Computed values

Q: What does r2SCAN+rVV10 give for initially unpassivated nickel (111) surface with sulfur adsorbed to an areal density of 4.8 atoms/nm² (0.62 nm² surface cell) (remark: this method missed its lab check on level shifts)?
A: The work function is 5.47 eV and the work function change upon surface modification is 0.53 eV.

Task: estimate the rev-vdW-DF2 result for an adlayer of atomic O on Ni-terminated δ-Ni2Si(100) (axes b < a < c) (1.05 nm² cell).
Answer: work function for an areal density of 1.0 adsorbates per nm² 5.19 eV, mean Bader partial charge summed over each adsorbate, at 1.0 adsorbates per square nanometer -1.30 e, work function for an areal density of 3.8 adsorbates per nm² 5.70 eV, mean Bader partial charge summed over each adsorbate, at 3.8 adsorbates per square nanometer -1.27 e, work function for an areal density of 5.7 adsorbates per nm² 6.22 eV and mean Bader partial charge summed over each adsorbate, at 5.7 adsorbates per square nanometer -1.27 e